DFT results

At the DFT (r2SCAN) level, InPO4·2H2O [P21/c, no. 14] (remark: without LO-TO splitting) shows a top optical phonon of 3447 cm⁻¹.

According to DFT (r2SCAN), Sc2Ba3H2O5 [I4/mmm, no. 139] (at 300 kelvin) has a median speed (heat carriers along the best direction) of 2.6 km/s and a median lifetime (heat carriers along the best direction) of 20 ps.